{"formula": "Ru(acac)3* → Ru(acac)2* + acac* on Ru(101̄1)", "case": "acac: acetylacetonate", "xc": "harmonic transition-state theory on r2SCAN+rVV10//rev-vdW-DF2", "remark": "the same calculation in rev-vdW-DF2 missed its lab check on barriers", "log10 of the backward rate constant in site⁻¹ s⁻¹ at 300 °C and unit coverages": 0.0, "log10 of the reaction probability per gas-surface collision at 300 °C": 0.0}
{"formula": "low-density amorphous InGaZnO₄ (5.53 g/cm³)", "case": "O atom (bonded to 2 Ga and 1 Zn; to 1 In and 2 Ga without the defect; 3.92 Å from the defect) at interstitial H (charge -1; as a hydroxyl; nearest metals In at 2.6 Å, Ga at 2.6 Å, Ga at 3.1 Å, In at 3.3 Å and Ga at 3.4 Å)", "xc": "r²SCAN", "remark": "such values missed their lab check; a learned potential made the glass; metals trap two of the electrons, and in HSE06 such forms are almost never as stable as charge +1", "oxygen-17 quadrupolar coupling C_Q [MHz]": 4.79, "asymmetry ηQ of the quadrupole coupling tensor": 0.71}
{"formula": "near-interface oxygen vacancy in a-HfO₂/a-InGaZn₄O₇", "case": "5.4 Å from interface 1 in a-HfO₂, coordinated by 3 Hf", "xc": "HSE06", "remark": "one site in one model; one charge is only metastable; the defect moves or rebonds away from this site; not converged with the cell's size; a lower structure may be missing; this method missed its lab check", "ε(+2/0) − E_VBM, a-HfO₂ [eV]": 4.44, "trap depth below the conduction band of amorphous HfO₂, +2/0 transition [eV]": 1.11}
{"formula": "the gas-phase dissociation MoO2H → Mo(O)H + O", "xc": "r2SCAN-D4//ωB97X-D3(BJ)", "remark": "not checked against measurements", "energy required to break the bond at T = 0 K [eV]": 6.68}
{"formula": "unsupported (112̄0) nanosheet of 10 cation layers taken from the wurtzite polymorph of ZnO (P6_3mc)", "case": "HCl coverage of 1 per 29 Å² on each side", "xc": "r2SCAN+rVV10", "remark": "not checked against measurements", "effective coordination number (ECoN) of cation layer 1, counted from the surface (average of the two surfaces)": 3.3, "effective coordination number (ECoN) of cation layer 2, counted from the surface (average of the two surfaces)": 3.9, "effective coordination number (ECoN) of cation layer 3, counted from the surface (average of the two surfaces)": 4.0, "effective coordination number (ECoN) of cation layer 4, counted from the surface (average of the two surfaces)": 4.0, "effective coordination number (ECoN) of cation layer 5, counted from the surface (average of the two surfaces)": 4.0}
{"formula": "In-substitutional Si in freestanding ML InSe", "xc": "r2SCAN+rVV10", "remark": "depends on the cell's size; such values missed their lab check", "acceptor ionization energy (0/-1) [eV]": 2.34, "transition level ε(0/-1) measured down from the CBM [eV]": -0.27, "charge-state transition energy E(0/-1) on the absolute vacuum scale [eV]": -3.93}
{"formula": "amorphous indium zinc oxide with an atomic In:Zn ratio of 2:1", "case": "In atom (bonded to 6 O; 2.68 Å from the defect) at an O vacancy holding two H (charge +2; as one H on metal and a hydroxyl; the missing O was bonded to 2 In and 2 Zn; nearest metals In at 2.0 Å, Zn at 2.1 Å, In at 2.7 Å, Zn at 3.3 Å and Zn at 3.4 Å)", "xc": "r²SCAN", "remark": "such values missed their lab check, which had only other elements; a learned potential made the glass", "nuclear quadrupole interaction constant C_Q(¹¹⁵In) [MHz]": -131, "asymmetry ηQ of the quadrupole coupling tensor": 0.71}
{"formula": "SiBr₃Cl* → SiBr₃* + Cl* on the Si-terminated Mo₃Si(110) surface", "xc": "harmonic transition-state theory on RPBE//rev-vdW-DF2", "remark": "DFT didn't follow the whole path", "log10 of the backward rate constant in site⁻¹ s⁻¹ at 300 °C and unit coverages": -0.4, "log10 of the reaction probability per gas-surface collision at 300 °C": -11.3}